Within SevenNet-0 (machine-learned potential), hexagonal Sc4CdPb (#187) is found to have an incompressibility of 62 GPa.